DFT results

compound; case; functional; remark; result
Cu2O(100) with 5.6 bridging OH per nm² (a model of copper's native oxide), carrying the product of O-H* + Ru(EtCp)(dmpd) → O-Ru(EtCp)* + Hdmpd; reaction Ru(EtCp)* + H2 → RuH* + EtCpH, surface cell area 1.43 nm², p = 10 Pa; transition-state theory on r²SCAN+rVV10; "not checked against measurements; a spin crossing wasn't calculated; the precursor's own reaction is doubtful"; "Arrhenius activation energy of the reaction from the adsorbed state (250 °C) 0.96 eV; log10 of the prefactor of the reaction from the adsorbed state in s⁻¹ (250 °C) 10.4; log10 of the rate constant of the reaction from the adsorbed state in s⁻¹ (250 °C) 1.1; log10 of the reverse rate constant in s⁻¹ (250 °C) 5.3; log10 of the forward rate per site in s⁻¹, ignoring the reverse reaction (250 °C) -6.7"
aminated monoclinic HfO2(001), with 3.8 bridging NH2 and 3.8 bridging OH per nm²; "reaction [C6H6N]* + MoO2Cl2 → Cl* + [C6H6N]MoO2Cl at a full inhibitor layer of aniline (bound by aniline + NH2* → C6H6N* + NH3; 3.8 per nm²), 1.06 nm² cell, gas at 10 Pa"; transition-state theory on r²SCAN+rVV10; "not checked against measurements; an unconfirmed saddle; the slab has a lower form; with estimated vibrations"; "Arrhenius activation energy of the reaction from the adsorbed state (400 °C) 0.99 eV; log10 of the prefactor of the reaction from the adsorbed state in s⁻¹ (400 °C) 11.8; log10 of the rate constant of the reaction from the adsorbed state in s⁻¹ (400 °C) 4.4; log10 of the reverse rate constant in s⁻¹ (400 °C) 7.0; log10 of the reaction probability per collision (400 °C) -8.6"
Cu (111), bare; "reaction [C2H3O2]* + HfCp2Me2 → Me* + [C2H3O2]Hf(C5H5)2Me* (HfCp2Me2 = bis(cyclopentadienyl)dimethylhafnium) at a full inhibitor layer of acetic acid (bound by AcOH → C2H3O2* + ½ H2; 6.7 per nm²), less one molecule per cell,, surface cell area 1.48 nm², p = 10 Pa"; transition-state theory on rev-vdW-DF2//r²SCAN+rVV10; "not checked against measurements; from a constrained structure, not a true saddle; with estimated vibrations"; "Arrhenius activation energy of the reaction from the adsorbed state (250 °C) 0.75 eV; log10 of the rate constant of the reaction from the adsorbed state in s⁻¹ (250 °C) 4.8; log10 of the reverse rate constant in s⁻¹ (250 °C) -1.8; log10 of the forward rate per site in s⁻¹, ignoring the reverse reaction (250 °C) -5.4"
Mo (110), bare; "reaction Ta(NtBu)(NMe2)3 → Ta(NtBu)(NMe2)2* + NMe2* (Ta(NtBu)(NMe2)3 = (tert-butylimido)tris(dimethylamido)tantalum) at a full inhibitor layer of aniline (bound by aniline → C6H6N* + ½ H2; 2.6 per nm²), less one molecule per cell,, surface cell area 1.54 nm², p = 10 Pa"; transition-state theory on r²SCAN+rVV10; "not checked against measurements; from a constrained structure, not a true saddle; its electronic state is in doubt; with estimated vibrations"; "Arrhenius activation energy of the reaction from the adsorbed state (250 °C) 0.30 eV; log10 of the prefactor of the reaction from the adsorbed state in s⁻¹ (250 °C) 9.7; log10 of the rate constant of the reaction from the adsorbed state in s⁻¹ (250 °C) 6.8; log10 of the forward rate per site in s⁻¹, ignoring the reverse reaction (250 °C) 1.2"
(2×2) oxygen-covered Ru(0001) surface (¼ ML in threefold hcp sites); "reaction Ru(EtCp)2 → C14H17Ru* + H* (by C-H scission, on the surface's metal atoms; Ru(EtCp)2 = bis(ethylcyclopentadienyl)ruthenium) at a full inhibitor layer of (dimethylamino)trimethylsilane (bound by SiMe3(NMe2) → SiC3H9* + C2H6N*; 1.1 per nm²), surface cell area 1.76 nm², p = 10 Pa"; transition-state theory on optB88-vdW//r²SCAN+rVV10; "not checked against measurements; the inhibitors move aside, over an unknown barrier; with estimated vibrations"; "Arrhenius activation energy of the reaction from the adsorbed state (250 °C) 1.32 eV; log10 of the rate constant of the reaction from the adsorbed state in s⁻¹ (250 °C) 1.3; log10 of the reverse rate constant in s⁻¹ (250 °C) 5.7; log10 of the reaction probability per collision (250 °C) -6.8"
wurtzite CoO(0001) with 5.7 bridging OH per nm² (a model of cobalt's native oxide); "reaction O-[C6H11]* + Hf(NMe2)4 → O-Hf(NMe2)3* + [C6H11]NMe2* (Hf(NMe2)4 = tetrakis(dimethylamido)hafnium) at a full inhibitor layer of 3-hexyne (bound by hexyne + H* → C6H11*; 2.8 per nm²), 1.40 nm² cell, gas at 10 Pa"; transition-state theory on optB88-vdW//r²SCAN+rVV10; "not checked against measurements; from a constrained structure, not a true saddle; other bonds change too; this method nearly closes the oxide's gap; with estimated vibrations"; "Arrhenius activation energy of the reaction from the adsorbed state (250 °C) 3.87 eV; log10 of the rate constant of the reaction from the adsorbed state in s⁻¹ (250 °C) -27.3; log10 of the reaction probability per collision (250 °C) -39.8"
clean TiN(100) surface; "reaction [C4H9S]* + GaCl3 → Cl* + [C4H9S]GaCl2 at a full inhibitor layer of butanethiol (bound by BuSH → C4H9S* + ½ H2; 5.6 per nm²), less one molecule per cell,, surface cell area 1.78 nm², p = 10 Pa"; transition-state theory on r²SCAN+rVV10; "not checked against measurements; from a constrained structure, not a true saddle; the reference layer relaxed to a lower form; the top may be a constrained point on the way into the layer; with estimated vibrations"; "Arrhenius activation energy of the reaction from the adsorbed state (250 °C) 0.59 eV; log10 of the prefactor of the reaction from the adsorbed state in s⁻¹ (250 °C) 12.1; log10 of the rate constant of the reaction from the adsorbed state in s⁻¹ (250 °C) 6.4; log10 of the reaction probability per collision (250 °C) -5.9"
OH-terminated amorphous InGaZnO4 (6.9 OH nm⁻²); "reaction O-H* + Ru(tmm)(CO)3 → O-Ru(CO)3(tmm·H)* (Ru(tmm)(CO)3 = tricarbonyl(trimethylenemethane)ruthenium) at a full inhibitor layer of aniline (bound by aniline + OH* → C6H6N* + H2O; 4.3 per nm²), less one molecule per cell,, surface cell area 1.16 nm², p = 10 Pa"; transition-state theory on HSE06-D3(BJ)//r²SCAN+rVV10; "not checked against measurements; one patch of a glass that a learned potential made; the slab has a lower form; with estimated vibrations"; "Arrhenius activation energy of the reaction from the adsorbed state (250 °C) 2.28 eV; log10 of the rate constant of the reaction from the adsorbed state in s⁻¹ (250 °C) -9.1; log10 of the forward rate per site in s⁻¹, ignoring the reverse reaction (250 °C) -16.7"
bare WC(0001), ending in W; "reaction RuCp2 → C10H9Ru* + H* (by C-H scission; RuCp2 = bis(cyclopentadienyl)ruthenium), 0.88 nm² cell, gas at 10 Pa"; transition-state theory on r²SCAN+rVV10; "this method missed its lab check on sticking probabilities; a lower, reacted state exists; the adsorbed molecule has a nearly broken bond; the saddle may be that of another motion"; "Arrhenius activation energy of the reaction from the adsorbed state (250 °C) 0.44 eV; log10 of the prefactor of the reaction from the adsorbed state in s⁻¹ (250 °C) 13.0; log10 of the rate constant of the reaction from the adsorbed state in s⁻¹ (250 °C) 8.7"
amorphous SiO2 with 4.1 OH per nm²; "reaction [C6H5O]* + Ru(EtCp)2 → EtCp* + [C6H5O]Ru(EtCp) (Ru(EtCp)2 = bis(ethylcyclopentadienyl)ruthenium) at a full inhibitor layer of phenol (bound by phenol + OH* → C6H5O* + H2O; 4.1 per nm²), less one molecule per cell,, 1.45 nm² cell, gas at 10 Pa"; transition-state theory on HSE06-D3(BJ)//r²SCAN+rVV10; "not checked against measurements; from a constrained structure, not a true saddle; one patch of a glass that a learned potential made; the slab has a lower form; with estimated vibrations"; "Arrhenius activation energy of the reaction from the adsorbed state (250 °C) 5.01 eV; log10 of the rate constant of the reaction from the adsorbed state in s⁻¹ (250 °C) -37.2; log10 of the reaction probability per collision (250 °C) -47.5"
hydroxylated wurtzite ZnO(0001) (5.6 bridging OH/nm²); reaction Ru(dmbd)(CO)3 → Ru(dmbd)(CO)2* + CO (Ru(dmbd)(CO)3 = tricarbonyl(2,3-dimethylbutadiene)ruthenium), surface cell area 1.08 nm², p = 10 Pa; transition-state theory on HSE06-D3(BJ)//r²SCAN+rVV10; "r2SCAN+rVV10 missed its lab check on sticking probabilities; a lower, reacted state exists; the polar slab has an unscreened field"; "Arrhenius activation energy of the reaction from the adsorbed state (250 °C) 1.52 eV; log10 of the rate constant of the reaction from the adsorbed state in s⁻¹ (250 °C) -2.5; log10 of the reverse rate constant in s⁻¹ (250 °C) 6.5; log10 of the reaction probability per collision (250 °C) -13.1"
amorphous MoO3 with 4.1 OH per nm² (a model of molybdenum's native oxide), carrying the product of Ru(chd)(CO)3 → Ru(chd)(CO)2* + CO; reaction Ru(chd)(CO)2* + H2 → RuH(chd)(CO)2* + H* (with that H on an atom that held the fragment), 1.46 nm² cell, gas at 10 Pa; transition-state theory on HSE06-D3(BJ)//r²SCAN+rVV10; "not checked against measurements; a spin crossing wasn't calculated; its electronic state is in doubt; one patch of a glass that a learned potential made; the precursor's own reaction is doubtful"; "Arrhenius activation energy of the reaction from the adsorbed state (250 °C) 0.27 eV; log10 of the rate constant of the reaction from the adsorbed state in s⁻¹ (250 °C) 9.2; log10 of the forward rate per site in s⁻¹, ignoring the reverse reaction (250 °C) 0.7"
amorphous Ta2O5 with 4.7 OH per nm²; reaction O-H* + Ru(cymene)(chd) → O-Ru(cymene)(chd·H)* (Ru(cymene)(chd) = (1,3-cyclohexadiene)(p-cymene)ruthenium), 1.27 nm² cell, gas at 10 Pa; transition-state theory on r²SCAN+rVV10; "this method missed its lab check on sticking probabilities; a lower path may exist; one patch of a glass that a learned potential made; the slab has a lower form"; "Arrhenius activation energy of the reaction from the adsorbed state (250 °C) 0.86 eV; log10 of the prefactor of the reaction from the adsorbed state in s⁻¹ (250 °C) 12.0; log10 of the rate constant of the reaction from the adsorbed state in s⁻¹ (250 °C) 3.7; log10 of the forward rate per site in s⁻¹, ignoring the reverse reaction (250 °C) 2.0"
OH-terminated amorphous Al2O3 (7.2 OH nm⁻²); "reaction O-H* + ZnEt2 → O-ZnEt* + C2H6 (ZnEt2 = diethylzinc) at a full inhibitor layer of (dimethylamino)trimethylsilane (bound by SiMe3(NMe2) + H* → SiC3H9* + C2H7N; 2.7 per nm²), surface cell area 1.11 nm², p = 10 Pa"; transition-state theory on HSE06-D3(BJ)//r²SCAN+rVV10; "not checked against measurements; one patch of a glass that a learned potential made; the slab has a lower form; with estimated vibrations"; "Arrhenius activation energy of the reaction from the adsorbed state (250 °C) 0.67 eV; log10 of the rate constant of the reaction from the adsorbed state in s⁻¹ (250 °C) 5.7; log10 of the reverse rate constant in s⁻¹ (250 °C) -2.5; log10 of the reaction probability per collision (250 °C) -4.8"
hydroxylated hexagonal La2O3(0001) (10.0 OH/nm²); reaction MoO2Cl2 → MoO2Cl* + Cl*, surface cell area 1.20 nm², p = 10 Pa; transition-state theory on HSE06-D3(BJ)//r²SCAN+rVV10; "r2SCAN+rVV10 missed its lab check on sticking probabilities; a higher saddle may lie on the way; an unconfirmed saddle; includes a surface proton's move; other bonds change too; the slab has a lower form; the surface has many forms, and lower ones may exist; with estimated vibrations"; "Arrhenius activation energy of the reaction from the adsorbed state (250 °C) 0.13 eV; log10 of the rate constant of the reaction from the adsorbed state in s⁻¹ (250 °C) 12.2; log10 of the forward rate per site in s⁻¹, ignoring the reverse reaction (250 °C) 4.2"
Si(100)-(2×1) with H-Si-Si-H surface dimers (one H per dimer atom); reaction Si-H* + NiCp2 → Si-Ni(C5H5)* + CpH (NiCp2 = bis(cyclopentadienyl)nickel), surface cell area 1.18 nm², p = 10 Pa; transition-state theory on r²SCAN+rVV10; "this method missed its lab check on sticking probabilities; a spin crossing wasn't calculated; its electronic state is in doubt"; "Arrhenius activation energy of the reaction from the adsorbed state (250 °C) 0.78 eV; log10 of the prefactor of the reaction from the adsorbed state in s⁻¹ (250 °C) 11.3; log10 of the rate constant of the reaction from the adsorbed state in s⁻¹ (250 °C) 3.7; log10 of the reverse rate constant in s⁻¹ (250 °C) 10.7; log10 of the reaction probability per collision (250 °C) -8.6"